[MACE-MPA-0 (machine-learned potential)] Cs₂RuBr₅Cl [I4mm, tetragonal] (remark: doubtful: the cell and its end members may not have kept one structure): mixing enthalpy with respect to Fm-3m Cs₂RuBr₆ and Fm-3m Cs₂RuCl₆ = 1.745 meV/atom